r²SCAN run on Zr6RuOs2 [I4/mcm], (103) facet finished: work function φ = 3.88 eV